Calculated properties

Ir3Si [I4/mcm], Zn substituting for Si, 1 in 8 by HSE06 (remark: doubtful: it includes the strain energy of another functional's geometry) => substitution energy 2.39 eV
La2Pd3AuAs4 [C222], Y substituting for La, 1 in 6 by PET-OMAD-S (machine-learned potential) (remark: doubtful: it relaxed to a cell whose proportions differ from the given one's by over 8%) => substitution energy 0.73 eV